r²SCAN gives an O atom (bonded to 1 In, 1 Ga and 1 Zn; 2.43 Å from the defect) at interstitial H (charge -1; as a hydroxyl; nearest metals Zn at 2.5 Å, Ga at 2.5 Å, In at 2.6 Å, Zn at 2.6 Å and Zn at 2.9 Å) in amorphous oxide with a metal composition of In:Ga:Zn = 1:3:6 (remark: not checked against measurements; a learned potential made the glass; metals trap two of the electrons, and in HSE06 such forms are almost never as stable as charge +1; includes a lasting rearrangement of the glass; without the cell's charged background, about 0.2 eV higher per unit of positive charge; with the core hole its sign may differ) an initial-state O 1s binding-energy shift (relative to its element's mean in the defect-free film) of -0.17 eV and an initial-state O 1s binding-energy shift (relative to the same atom without the defect) of -0.39 eV.

r²SCAN predicts that an O atom (bonded to 2 In, 1 Ga and 1 Zn; 3.68 Å from the defect) at interstitial H (charge +1; as a hydroxyl; nearest metals Zn at 2.3 Å, Ga at 2.5 Å, In at 2.6 Å, Zn at 2.8 Å and In at 2.9 Å) in amorphous InGaZnO4 with a low mass density of 5.53 g cm⁻³ (remark: not checked against measurements; a learned potential made the glass; without the cell's charged background, about 0.2 eV higher per unit of positive charge; with the core hole its sign may differ) has an initial-state O 1s binding-energy shift (relative to its element's mean in the defect-free film) of -0.35 eV and an initial-state O 1s binding-energy shift (relative to the same atom without the defect) of 0.38 eV.

r²SCAN gives an O atom (bonded to 3 In; to 4 In without the defect; 2.39 Å from the defect) at an O vacancy (charge +2; the missing O was bonded to 2 In, 1 Ga and 1 Zn; nearest metals In at 2.4 Å, In at 2.5 Å, Zn at 2.6 Å, Ga at 2.8 Å and Zn at 2.9 Å) in amorphous In-Ga-Zn oxide (In:Ga:Zn = 2:1:3) (remark: not checked against measurements; a learned potential made the glass; without the cell's charged background, about 0.2 eV higher per unit of positive charge; with the core hole its sign may differ) an initial-state O 1s binding-energy shift (relative to its element's mean in the defect-free film) of -0.18 eV and an initial-state O 1s binding-energy shift (relative to the same atom without the defect) of 0.30 eV.

r²SCAN gives an O atom (neighbours Zn at 1.95 Å (which has 4 O), Ga at 1.97 Å (4 O), Zn at 2.00 Å (4 O), Ga at 2.01 Å (4 O); 2.06 Å from the defect) at an O vacancy (charge +2; the missing O was bonded to 1 Ga and 2 Zn; nearest metals Ga at 1.8 Å, Zn at 2.1 Å, Zn at 2.2 Å, Ga at 3.2 Å and Zn at 3.5 Å) in amorphous Ga-Zn oxide (Ga:Zn = 1:1) (remark: not checked against measurements; a learned potential made the glass; without the cell's charged background, about 0.2 eV higher per unit of positive charge; with the core hole its sign may differ) an initial-state O 1s binding-energy shift (relative to its element's mean in the defect-free film) of 1.45 eV and an initial-state O 1s binding-energy shift (relative to the same atom without the defect) of 1.52 eV.